Calculated properties

an O vacancy with added F near the interface of amorphous SiO2 on monolayer MoS2 (1.8 Å into the amorphous SiO2 from interface 1) was studied in HSE06+D3(BJ) (remark: one site in one model; includes a wider rearrangement of the stack; not checked against measurements), where its binding energy (positive if bound) relative to interstitial F 6.9 Å into the amorphous SiO2 (Fermi level at the VBM of monolayer MoS2) equals 4.09 eV, its binding energy (positive if bound) relative to interstitial F 6.9 Å into the amorphous SiO2 (Fermi level at mid-gap of monolayer MoS2) equals 3.01 eV and its binding energy (positive if bound) relative to interstitial F 6.9 Å into the amorphous SiO2 (Fermi level at the CBM of monolayer MoS2) equals 1.31 eV.